DFT results

* perovskite SrTiO3 with 1 Sr replaced by La and 1 Ti by Al in a supercell of 4 formula units, lowest arrangement found, (001) film at -3% biaxial strain, space group P2, pseudocubic axes a ≤ b: LDA (remark: the same calculation in r2SCAN+rVV10 missed its lab check; for one orientation of the dopants; r2SCAN+rVV10 missed a lab check of how strain shifts anatase's soft mode; omits the quantum motion that keeps real SrTiO3 non-polar) soft-mode frequency along a 198 cm-1, soft-mode frequency along b 183 cm-1, soft-mode frequency along c 112 cm-1, soft-mode share of the ionic permittivity along a 0.29, soft-mode share of the ionic permittivity along b 0.52, soft-mode share of the ionic permittivity along c 0.10
* perovskite SrTiO3 with 1 La for Sr and 1 Ga for Ti in 8 formula units, one quasi-random cell, stress-free, space group P1, pseudocubic axes a ≤ b ≤ c: LDA (remark: the same calculation in r2SCAN+rVV10 missed its lab check; functionals disagree on how polar it is; the cell is polar, so this may be a frozen ferroelectric's response; omits the quantum motion that keeps real SrTiO3 non-polar) soft-mode frequency along a 89 cm-1, soft-mode frequency along b 78 cm-1, soft-mode frequency along c 78 cm-1, soft-mode share of the ionic permittivity along a 0.12, soft-mode share of the ionic permittivity along b 0.73, soft-mode share of the ionic permittivity along c 0.20
* perovskite SrTiO3 with 1 Ga for Ti and 1 Nb for Ti in 8 formula units, lowest arrangement found, stress-free, space group P1, pseudocubic axes a ≤ b ≤ c: LDA (remark: the same calculation in r2SCAN+rVV10 missed its lab check; the cell is polar, so this may be a frozen ferroelectric's response; omits the quantum motion that keeps real SrTiO3 non-polar) soft-mode frequency along a 94 cm-1, soft-mode frequency along b 94 cm-1, soft-mode frequency along c 79 cm-1, soft-mode share of the ionic permittivity along a 0.31, soft-mode share of the ionic permittivity along b 0.44, soft-mode share of the ionic permittivity along c 0.87
* SrTiO3 (perovskite, 8 f.u.) with Y-for-Ti substitution (×2) and O vacancy (×1), lowest arrangement found, stress-free, space group P1, pseudocubic axes a ≤ b ≤ c: GGA-PBEsol (remark: the same calculation in r2SCAN+rVV10 missed its lab check; the cell is polar, so this may be a frozen ferroelectric's response; omits the quantum motion that keeps real SrTiO3 non-polar) soft-mode frequency along a 227 cm-1, soft-mode frequency along b 157 cm-1, soft-mode frequency along c 72 cm-1, soft-mode share of the ionic permittivity along a 0.11, soft-mode share of the ionic permittivity along b 0.15, soft-mode share of the ionic permittivity along c 0.08
* perovskite-type SrTiO3 in which barium replaces 1 of the strontium atoms in 4 formula units, (110) film clamped to the lattice of SrRuO3, space group Pm, pseudocubic axes a ≤ b: GGA-PBEsol (remark: the same calculation in r2SCAN+rVV10 missed its lab check; functionals give different space groups; for one orientation of the dopants; the cell is polar, so this may be a frozen ferroelectric's response; r2SCAN+rVV10 missed a lab check of how strain shifts anatase's soft mode; omits the quantum motion that keeps real SrTiO3 non-polar) soft-mode frequency along a 102 cm-1, soft-mode frequency along b 102 cm-1, soft-mode frequency along c 68 cm-1, soft-mode share of the ionic permittivity along a 0.24, soft-mode share of the ionic permittivity along b 0.24, soft-mode share of the ionic permittivity along c 0.94
* anatase-phase TiO2 with 1 Al substituted for Ti and 1 H inserted interstitially in a cell of 8 formula units, lowest arrangement found, stress-free, space group P1, the ideal anatase cell's axes a ≤ b: r2SCAN+rVV10 (remark: this method missed its lab check) soft-mode frequency along a 202 cm-1, soft-mode frequency along b 154 cm-1, soft-mode frequency along c 352 cm-1, soft-mode share of the ionic permittivity along a 0.18, soft-mode share of the ionic permittivity along b 0.16, soft-mode share of the ionic permittivity along c 0.31
* anatase TiO2 with 1 C for Ti in 8 formula units, stress-free, space group P1, the ideal anatase cell's axes a ≤ b: GGA-PBEsol (remark: the same calculation in r2SCAN+rVV10 missed its lab check; the cell is polar, so this may be a frozen ferroelectric's response) soft-mode frequency along a 232 cm-1, soft-mode frequency along b 115 cm-1, soft-mode frequency along c 273 cm-1, soft-mode share of the ionic permittivity along a 0.11, soft-mode share of the ionic permittivity along b 0.11, soft-mode share of the ionic permittivity along c 0.24
* rutile TiO2 with 1 Al for Ti and 1 interstitial H in 8 formula units, lowest arrangement found, (101) film clamped to the lattice of IrO2, space group P1, the ideal rutile cell's axes: GGA-PBEsol (remark: the same calculation in r2SCAN+rVV10 missed its lab check; for one orientation of the dopants; the cell is polar, so this may be a frozen ferroelectric's response; r2SCAN+rVV10 missed a lab check of how strain shifts anatase's soft mode; undoped rutile TiO2 comes out much too soft) soft-mode frequency along a 40 cm-1, soft-mode frequency along b 40 cm-1, soft-mode frequency along c 96 cm-1, soft-mode share of the ionic permittivity along a 0.43, soft-mode share of the ionic permittivity along b 0.34, soft-mode share of the ionic permittivity along c 0.56
* Ruddlesden-Popper form of Sr4Ti3O10, (001) film at -2% biaxial strain, space group Cmce, the ideal Ruddlesden-Popper cell's axes a ≤ b: r2SCAN+rVV10 (remark: this method missed its lab check; r2SCAN+rVV10 missed a lab check of how strain shifts anatase's soft mode) soft-mode frequency along a 161 cm-1, soft-mode frequency along b 161 cm-1, soft-mode frequency along c 195 cm-1, soft-mode share of the ionic permittivity along a 0.24, soft-mode share of the ionic permittivity along b 0.24, soft-mode share of the ionic permittivity along c 0.42
* anatase-phase TiO2, (001) film at +0.5% biaxial strain, space group I41/amd, the ideal anatase cell's axes a ≤ b: GGA-PBEsol (remark: the same calculation in r2SCAN+rVV10 missed its lab check; r2SCAN+rVV10 missed a lab check of how strain shifts anatase's soft mode) soft-mode frequency along a 214 cm-1, soft-mode frequency along b 214 cm-1, soft-mode frequency along c 330 cm-1, soft-mode share of the ionic permittivity along a 0.86, soft-mode share of the ionic permittivity along b 0.86, soft-mode share of the ionic permittivity along c 1
* rutile-based superlattice of TiO2 and HfO2 layered parallel to the (110) plane, 1 and 3 cation planes in turn, stress-free, space group Pm, the ideal rutile cell's axes a ≤ b: r2SCAN+rVV10 (remark: this method missed its lab check; the cell is polar, so this may be a frozen ferroelectric's response; undoped rutile TiO2 comes out much too soft) soft-mode frequency along a 206 cm-1, soft-mode frequency along b 206 cm-1, soft-mode frequency along c 253 cm-1, soft-mode share of the ionic permittivity along a 0.36, soft-mode share of the ionic permittivity along b 0.36, soft-mode share of the ionic permittivity along c 0.33
* perovskite-type SrTiO3 in which hafnium replaces 1 of the titanium atoms in 4 formula units, (001) film clamped to the lattice of SrMoO3, space group P1, pseudocubic axes a ≤ b: GGA-PBEsol (remark: the same calculation in r2SCAN+rVV10 missed its lab check; for one orientation of the dopants; the cell is polar, so this may be a frozen ferroelectric's response; r2SCAN+rVV10 missed a lab check of how strain shifts anatase's soft mode; omits the quantum motion that keeps real SrTiO3 non-polar) soft-mode frequency along a 154 cm-1, soft-mode frequency along b 35 cm-1, soft-mode frequency along c 230 cm-1, soft-mode share of the ionic permittivity along a 0.15, soft-mode share of the ionic permittivity along b 0.11, soft-mode share of the ionic permittivity along c 0.29
* rutile TiO2 with 1 Sn for Ti in 8 formula units, (001) film at 0% biaxial strain, space group C2/m, the ideal rutile cell's axes a ≤ b: GGA-PBEsol (remark: the same calculation in r2SCAN+rVV10 missed its lab check; r2SCAN+rVV10 missed a lab check of how strain shifts anatase's soft mode; undoped rutile TiO2 comes out much too soft) soft-mode frequency along a 43 cm-1, soft-mode frequency along b 43 cm-1, soft-mode frequency along c 43 cm-1, soft-mode share of the ionic permittivity along a 0.43, soft-mode share of the ionic permittivity along b 0.43, soft-mode share of the ionic permittivity along c 0.17
* rutile TiO2 supercell (8 formula units) with 1 B substituting for Ti and 1 F for O, lowest arrangement found, stress-free, space group P1, the ideal rutile cell's axes a ≤ b: LDA (remark: the same calculation in r2SCAN+rVV10 missed its lab check; the cell is polar, so this may be a frozen ferroelectric's response; undoped rutile TiO2 comes out much too soft) soft-mode frequency along a 88 cm-1, soft-mode frequency along b 135 cm-1, soft-mode frequency along c 150 cm-1, soft-mode share of the ionic permittivity along a 0.15, soft-mode share of the ionic permittivity along b 0.22, soft-mode share of the ionic permittivity along c 0.21
* MgO/BeO superlattice (rock salt, (111) orientation), 2 and 1 cation planes in turn, stress-free, space group Pc, pseudocubic axes a ≤ b ≤ c: r2SCAN+rVV10 (remark: this method missed its lab check; the rock-salt cell is probably only metastable; the rock-salt cell is far from its ideal form; functionals give different space groups) soft-mode frequency along a 421 cm-1, soft-mode frequency along b 421 cm-1, soft-mode frequency along c 323 cm-1, soft-mode share of the ionic permittivity along a 0.15, soft-mode share of the ionic permittivity along b 0.15, soft-mode share of the ionic permittivity along c 0.13
* perovskite SrTiO3 with 1 N for O and 1 F for O in 4 formula units, lowest arrangement found, stress-free, space group P1, pseudocubic axes a ≤ b ≤ c: GGA-PBEsol (remark: the same calculation in r2SCAN+rVV10 missed its lab check; functionals give different space groups; the cell is polar, so this may be a frozen ferroelectric's response; omits the quantum motion that keeps real SrTiO3 non-polar) soft-mode frequency along a 112 cm-1, soft-mode frequency along b 141 cm-1, soft-mode frequency along c 120 cm-1, soft-mode share of the ionic permittivity along a 0.12, soft-mode share of the ionic permittivity along b 0.20, soft-mode share of the ionic permittivity along c 0.17
* V/N co-substituted rutile TiO2 (1 Ti-site V and 1 O-site N per 8 f.u.), lowest arrangement found, stress-free, space group Cm, the ideal rutile cell's axes a ≤ b: LDA (remark: the same calculation in r2SCAN+rVV10 missed its lab check; the cell is polar, so this may be a frozen ferroelectric's response; undoped rutile TiO2 comes out much too soft) soft-mode frequency along a 74 cm-1, soft-mode frequency along b 74 cm-1, soft-mode frequency along c 125 cm-1, soft-mode share of the ionic permittivity along a 0.13, soft-mode share of the ionic permittivity along b 0.13, soft-mode share of the ionic permittivity along c 0.32
* SrTiO3/LaScO3 superlattice (perovskite structure, (111) orientation), 2 and 2 cation planes in turn, stress-free, space group P1, pseudocubic axes a ≤ b ≤ c: r2SCAN+rVV10 (remark: this method missed its lab check; the cell is polar, so this may be a frozen ferroelectric's response; omits the quantum motion that keeps real SrTiO3 non-polar) soft-mode frequency along a 152 cm-1, soft-mode frequency along b 153 cm-1, soft-mode frequency along c 222 cm-1, soft-mode share of the ionic permittivity along a 0.11, soft-mode share of the ionic permittivity along b 0.08, soft-mode share of the ionic permittivity along c 0.14
* perovskite-type SrTiO3 in which zirconium replaces 1 of the titanium atoms in 4 formula units, (110) film clamped to the lattice of SrRuO3, space group P1, pseudocubic axes a ≤ b: LDA (remark: the same calculation in r2SCAN+rVV10 missed its lab check; for one orientation of the dopants; the cell is polar, so this may be a frozen ferroelectric's response; r2SCAN+rVV10 missed a lab check of how strain shifts anatase's soft mode; omits the quantum motion that keeps real SrTiO3 non-polar) soft-mode frequency along a 92 cm-1, soft-mode frequency along b 39 cm-1, soft-mode frequency along c 89 cm-1, soft-mode share of the ionic permittivity along a 0.41, soft-mode share of the ionic permittivity along b 0.33, soft-mode share of the ionic permittivity along c 0.24
* SrTiO3/SrHfO3 superlattice (perovskite structure, (110) orientation), 1 and 1 cation planes in turn, stress-free, space group P21, pseudocubic axes a ≤ b: GGA-PBEsol (remark: the same calculation in r2SCAN+rVV10 missed its lab check; the cell is polar, so this may be a frozen ferroelectric's response; omits the quantum motion that keeps real SrTiO3 non-polar) soft-mode frequency along a 88 cm-1, soft-mode frequency along b 88 cm-1, soft-mode frequency along c 130 cm-1, soft-mode share of the ionic permittivity along a 0.12, soft-mode share of the ionic permittivity along b 0.12, soft-mode share of the ionic permittivity along c 0.21
* rutile TiO2 supercell (8 formula units) with 1 Al substituting for Ti and 1 F for O, lowest arrangement found, (110) film at -2% biaxial strain, space group Cm, the ideal rutile cell's axes a ≤ b: LDA (remark: the same calculation in r2SCAN+rVV10 missed its lab check; the cell is polar, so this may be a frozen ferroelectric's response; r2SCAN+rVV10 missed a lab check of how strain shifts anatase's soft mode; undoped rutile TiO2 comes out much too soft) soft-mode frequency along a 76 cm-1, soft-mode frequency along b 76 cm-1, soft-mode frequency along c 288 cm-1, soft-mode share of the ionic permittivity along a 0.24, soft-mode share of the ionic permittivity along b 0.24, soft-mode share of the ionic permittivity along c 0.54
* rutile TiO2 supercell (8 formula units) with 1 Sn substituting for Ti, (110) film clamped to the lattice of MoO2, space group Cm, the ideal rutile cell's axes a ≤ b: r2SCAN+rVV10 (remark: this method missed its lab check; the cell is polar, so this may be a frozen ferroelectric's response; r2SCAN+rVV10 missed a lab check of how strain shifts anatase's soft mode; undoped rutile TiO2 comes out much too soft) soft-mode frequency along a 80 cm-1, soft-mode frequency along b 80 cm-1, soft-mode frequency along c 136 cm-1, soft-mode share of the ionic permittivity along a 0.14, soft-mode share of the ionic permittivity along b 0.14, soft-mode share of the ionic permittivity along c 0.23
* rutile TiO2 with 2 Lu_Ti and 1 V_O per 12-f.u. cell, lowest arrangement found, stress-free, space group Pm, the ideal rutile cell's axes a ≤ b: r2SCAN+rVV10 (remark: this method missed its lab check; the rutile cell can't hold a distortion that may lower it; the cell is polar, so this may be a frozen ferroelectric's response; undoped rutile TiO2 comes out much too soft) soft-mode frequency along a 266 cm-1, soft-mode frequency along b 266 cm-1, soft-mode frequency along c 208 cm-1, soft-mode share of the ionic permittivity along a 0.11, soft-mode share of the ionic permittivity along b 0.11, soft-mode share of the ionic permittivity along c 0.26
* SrTiO3 perovskite (1 In replacing Ti, 1 H interstitial, 4-f.u. cell), lowest arrangement found, stress-free, space group P1, pseudocubic axes a ≤ b ≤ c: LDA (remark: the same calculation in r2SCAN+rVV10 missed its lab check; the cell is polar, so this may be a frozen ferroelectric's response; omits the quantum motion that keeps real SrTiO3 non-polar) soft-mode frequency along a 100 cm-1, soft-mode frequency along b 88 cm-1, soft-mode frequency along c 271 cm-1, soft-mode share of the ionic permittivity along a 0.16, soft-mode share of the ionic permittivity along b 0.26, soft-mode share of the ionic permittivity along c 0.46
* perovskite SrTiO3 with 5 Sn for Ti in 8 formula units, one quasi-random cell, stress-free, space group P1, pseudocubic axes a ≤ b ≤ c: r2SCAN+rVV10 (remark: this method missed its lab check; the cell is polar, so this may be a frozen ferroelectric's response; its symmetry isn't settled; omits the quantum motion that keeps real SrTiO3 non-polar) soft-mode frequency along a 215 cm-1, soft-mode frequency along b 95 cm-1, soft-mode frequency along c 240 cm-1, soft-mode share of the ionic permittivity along a 0.14, soft-mode share of the ionic permittivity along b 0.10, soft-mode share of the ionic permittivity along c 0.09
* SrHfO3 (perovskite, 8 f.u.) with Mg-for-Hf substitution (×1) and O vacancy (×1), lowest arrangement found, stress-free, space group P1, pseudocubic axes a ≤ b ≤ c: GGA-PBEsol (remark: the same calculation in r2SCAN+rVV10 missed its lab check) soft-mode frequency along a 243 cm-1, soft-mode frequency along b 191 cm-1, soft-mode frequency along c 208 cm-1, soft-mode share of the ionic permittivity along a 0.11, soft-mode share of the ionic permittivity along b 0.14, soft-mode share of the ionic permittivity along c 0.14
* Al-doped anatase TiO2 with 2 Al substituting for Ti and 1 oxygen vacancy per 12 formula units, lowest arrangement found, stress-free, space group C2/m, the ideal anatase cell's axes a ≤ b: r2SCAN+rVV10 (remark: this method missed its lab check) soft-mode frequency along a 164 cm-1, soft-mode frequency along b 132 cm-1, soft-mode frequency along c 381 cm-1, soft-mode share of the ionic permittivity along a 0.18, soft-mode share of the ionic permittivity along b 0.22, soft-mode share of the ionic permittivity along c 0.55
* Be-doped rock-salt MgO (4 Be replacing Mg in 16 formula units), one quasi-random cell, (001) film clamped to the lattice of NbN, space group P1, pseudocubic axes a ≤ b: LDA (remark: the same calculation in r2SCAN+rVV10 missed its lab check; the rock-salt cell is far from its ideal form; r2SCAN+rVV10 missed a lab check of how strain shifts anatase's soft mode) soft-mode frequency along a 109 cm-1, soft-mode frequency along b 109 cm-1, soft-mode frequency along c 178 cm-1, soft-mode share of the ionic permittivity along a 0.13, soft-mode share of the ionic permittivity along b 0.10, soft-mode share of the ionic permittivity along c 0.10
* anatase-phase TiO2 in which 1 Ga and 1 Ta replace Ti atoms in a cell of 8 formula units, lowest arrangement found, stress-free, space group P-42m, the ideal anatase cell's axes a ≤ b: LDA (remark: the same calculation in r2SCAN+rVV10 missed its lab check) soft-mode frequency along a 252 cm-1, soft-mode frequency along b 252 cm-1, soft-mode frequency along c 322 cm-1, soft-mode share of the ionic permittivity along a 0.52, soft-mode share of the ionic permittivity along b 0.52, soft-mode share of the ionic permittivity along c 0.39
* perovskite SrHfO3, (001) film at +2% biaxial strain, space group Pnma, pseudocubic axes a ≤ b: LDA (remark: the same calculation in r2SCAN+rVV10 missed its lab check; r2SCAN+rVV10 missed a lab check of how strain shifts anatase's soft mode) soft-mode frequency along a 121 cm-1, soft-mode frequency along b 121 cm-1, soft-mode frequency along c 121 cm-1, soft-mode share of the ionic permittivity along a 0.25, soft-mode share of the ionic permittivity along b 0.25, soft-mode share of the ionic permittivity along c 0.31
* anatase TiO2 with 4 Ga for Ti and 2 O vacancies in 8 formula units, lowest arrangement found, stress-free, space group P1, the ideal anatase cell's axes a ≤ b: GGA-PBEsol (remark: the same calculation in r2SCAN+rVV10 missed its lab check; the anatase cell is probably only metastable; the anatase cell is partly reconstructed) soft-mode frequency along a 241 cm-1, soft-mode frequency along b 190 cm-1, soft-mode frequency along c 364 cm-1, soft-mode share of the ionic permittivity along a 0.11, soft-mode share of the ionic permittivity along b 0.12, soft-mode share of the ionic permittivity along c 0.13
* La-doped anatase TiO2 with 2 La substituting for Ti and 1 oxygen vacancy per 12 formula units, lowest arrangement found, stress-free, space group P1, the ideal anatase cell's axes a ≤ b: GGA-PBEsol (remark: the same calculation in r2SCAN+rVV10 missed its lab check; the anatase cell is partly reconstructed) soft-mode frequency along a 69 cm-1, soft-mode frequency along b 259 cm-1, soft-mode frequency along c 268 cm-1, soft-mode share of the ionic permittivity along a 0.09, soft-mode share of the ionic permittivity along b 0.18, soft-mode share of the ionic permittivity along c 0.13